1. the reaction Rh(EtCp)(chd)* → Rh(chd)* + (EtCp)* on Rh(111) precovered with 7.6 O per nm², 1.57 nm² cell, chd: 1,3-cyclohexadiene: rev-vdW-DF2 (remark: the layer has a lower arrangement that the search missed; counts from the reactant's rearranged layer; the top may be too high, as its layer is in a higher form than the reactant's; the search may have missed a lower arrangement of the layer; DFT didn't follow the whole path) Rh-C distance in the transition state (breaking bond) 2.16 Å, magnitude of the transition state's imaginary frequency (rigid slab) 47 cm-1, net Bader charge on the adsorbate in the transition state 0.95 e, zero-point correction to the forward barrier -0.01 eV
2. reaction Rh(CH2CHCH2)(CO)2* → Rh(CH2CHCH2)(CO)* + CO* on Si-terminated MnP-type RhSi(011) (axes b < a < c) precovered with 20.2 Rh per nm², 1.58 nm² surface supercell: rev-vdW-DF2 (remark: the surface itself rearranges) Rh-C distance in the transition state (breaking bond) 2.44 Å, magnitude of the transition state's imaginary frequency (rigid slab) 47 cm-1, net Bader charge on the adsorbate in the transition state -0.41 e, zero-point correction to the forward barrier -0.01 eV